crystal  symmetry  case  theory  remark  electron effective mass [electron masses]  expt.
ordered NaCl0.75Br0.25  P4/mmm  -  PW91  -  0.35  -
rock salt CaS  Fm-3m  -  DFT-PBE  -  0.43  -
LaScHf2O7  C2/c  ordered C2 structure with 33% unlike-atom pairs  DFT-r2SCAN  -  0.58  -
ordered Cd0.5Zn0.5S0.5Se0.5  Pmm2  -  DFT-r2SCAN  -  0.14  -
LaLuSc2O6  I-42m  -  DFT-r2SCAN  -  1.15  -
Cu3NbSe2S2  Cmm2  under biaxial strain of +1% in the (001) plane  DFT (LDA)  -  1.06  -
ordered CuIn0.5Ga0.5O2  P-3m1  under uniaxial strain of +1% in the [0001] direction  DFT-PBE  -  0.44  -
ScAlNb2O8  Cm  at the lattice parameters of LuAlNb2O8  DFT-r2SCAN  -  1.24  -
ordered Ga0.5Al0.5P  P3m1  biaxially strained by +2.4% in the (11-20) plane, cell otherwise fixed  DFT-PBEsol  doubtful  0.13  -
SrCdAsF  P4/nmm  -  DFT (LDA)  -  0.17  -
AuCu2I3  P3m1  -  PBE+D4  -  0.10  -
CsGeI2Br  Pmmm  under uniaxial strain of -1% in the [100] direction  DFT-PBE  doubtful  0.21  -
B1 RbBr  -  -  r2SCAN+D3(BJ)  -  0.38  -
ScH2F  P4/mmm  -  optB88-vdW  -  0.99  -
AlN  -  under uniaxial strain of -4.5% in the [11-20] direction  revPBE+D3  -  0.31  -
Ca5CdO6  Cm  -  PBE+D3(BJ)  -  0.43  -
beta-LiGaO2  -  under uniaxial strain of -1% in the [010] direction  DFT-PBEsol  -  0.40  -
Pb4HgS4Se  Cm  -  WC  -  0.21  -
CuGaSSe  Cc  external pressure of 4 GPa  DFT-PBEsol  -  0.10  -
GeSi2O6  C222  -  DFT-PBEsol  -  0.54  -
YTaO4  P21/c  -  DFT-r2SCAN  -  0.67  -
GeSi2N4  Pm  under biaxial strain of -1.5% in the (100) plane  DFT-PBEsol  -  0.40  -
beta-Si3N4  P63/m  -  DFT-PBEsol  -  0.50  Si3N4 (amorphous): electron mass 0.5 m_e (film, approximate value)
Bi2InSbSe6  R3m  -  rVV10  -  0.21  -
ordered Cd0.5Zn0.5S  P3m1  under biaxial strain of +4.5% in the (11-20) plane  DFT (LDA)  -  0.13  -
ordered In1.5Al0.5O3  R3  under biaxial strain of -1% in the (10-10) plane  DFT (LDA)  -  0.23  -
MoW3S8  Imm2  -  GFN1-xTB (tight binding)  -  0.82  -
ordered Sc0.5Al0.5N  Cm  under uniaxial strain of +3% in the [001] direction  PW91  -  1.43  -
Ba3AlAs3  Cmce  under biaxial strain of +3% in the (001) plane  DFT-PBEsol  -  0.64  -
SnGe2Si3N8  Pm  +3.6% biaxial strain in the (001) plane  DFT-PBEsol  -  0.32  -
AgP2BiSe6  -  two-dimensional crystal, biaxial in-plane strain ε = -1.5%  DFT-PBE  -  0.20  -
ordered Zr0.5Ti0.5O2  Pmn21  under biaxial strain of -1% in the (001) plane  DFT-PBEsol  -  0.94  -